DFT results

Crystal	Space group	Case	Theory	Electron affinity χ [eV]
NaInS2 (sodium indium sulfide)	R-3m	(11-20) slab, thickness t = 5.7 Å	DFT (PBE)	3.49
Na2BrCl	P4/mmm	(110) surface, 14.4 Å film	PBE+D3(BJ)	1.87